formula  symmetry  case  theory  result
ScAsRu$_{2}$O$_{6}$  #12  -  MACE-MPA-0 (machine-learned potential)  minimum optical phonon frequency ω$_{min}$ at the Γ point (imaginary modes negative) -261.7 cm^-1
Pt$_{2}$Cu$_{2}$Zn intermetallic  #166  -  PET-OMat-S (machine-learned potential)  minimum optical phonon frequency ω$_{min}$ at the Γ point (imaginary modes negative) 44.67 cm^-1
AgP$_{3}$O$_{8}$  #12  -  MACE-MPA-0 (machine-learned potential)  minimum optical phonon frequency ω$_{min}$ at the Γ point (imaginary modes negative) -45.60 cm^-1
C4H3Cl2NS  P21/c  at 1.5 GPa  r2SCAN+D3(BJ)  minimum optical phonon frequency ω$_{min}$ at the Γ point (imaginary modes negative) 22.80 cm^-1
potassium tungsten oxide K$_{4}$WO$_{5}$  #79  -  GGA-PBEsol  minimum optical phonon frequency ω$_{min}$ at the Γ point (imaginary modes negative) 74.69 cm^-1; mean clamped-ion dielectric constant 3.004; long-wavelength refractive index n$_{∞}$ averaged over polarisation directions 1.733; double refraction (n$_{e}$ − n$_{o}$) -0.109
HfMn$_{2}$Ni$_{9}$ intermetallic  #123  -  PET-OMat-S (machine-learned potential)  minimum optical phonon frequency ω$_{min}$ at the Γ point (imaginary modes negative) 95.52 cm^-1
AgInSn intermetallic  #216  -  GGA-PBEsol  minimum optical phonon frequency ω$_{min}$ at the Γ point (imaginary modes negative) 103.2 cm^-1
Cu2ZrTe3  P21/m  -  rVV10  minimum optical phonon frequency ω$_{min}$ at the Γ point (imaginary modes negative) 36.96 cm^-1
LiNbRuPb intermetallic  #216  -  GGA-PBEsol  minimum optical phonon frequency ω$_{min}$ at the Γ point (imaginary modes negative) 156.7 cm^-1; double refraction (n$_{e}$ − n$_{o}$) 0.000
MgIr2Sn2  P4/nmm  -  HSE  minimum optical phonon frequency ω$_{min}$ at the Γ point (imaginary modes negative) -26.60 cm^-1
tantalum niobium vanadium nitride TaNb$_{2}$VN$_{4}$  #25  6 GPa  PET-MAD-S 1.6 (machine-learned potential)  minimum optical phonon frequency ω$_{min}$ at the Γ point (imaginary modes negative) 177.4 cm^-1
Tm$_{2}$PdPtBi$_{2}$ intermetallic  #115  -  PET-OMat-S (machine-learned potential)  minimum optical phonon frequency ω$_{min}$ at the Γ point (imaginary modes negative) 73.07 cm^-1